Computed values

Q: What does r2SCAN+rVV10 give for a surface Hf atom (bonded to 3 O and 4 F, and to N of the adsorbate; 2.6 Å below the adsorbate-free surface's top heavy atom) beside intact adsorbed Hf(NMe2)4 on am-HfO2 with a surface F concentration of 6.7 at./nm² (adsorption density 0.84 nm⁻²) (remark: one small patch, and a learned potential made the glass; the surface is metastable, as it has a lower form)?
A: The minimum Hf–O bond length is 2.01 Å, the distance from Hf to its farthest bonded O neighbor is 2.05 Å, the minimum Hf–F bond length is 2.22 Å, the distance from Hf to its farthest bonded F neighbor is 2.64 Å and the Hf–N bond length to the adsorbate is 2.38 Å.